Computed values

Q: What does DFT-PBEsol give for iron cobalt tin silicide (FeCoSn3Si) (C2, monoclinic)?
A: The mean interatomic distance between tin and its 15 nearest neighbouring atoms is 3.043 Å and the mean interatomic distance between silicon and its 15 nearest neighbouring atoms is 3.036 Å.